First-principles data

compound & symmetry & method & heat of formation [eV atom⁻¹] \\
\hline
MnFe5 & Amm2 & PET-OMat-S (machine-learned potential) & 0.04 \\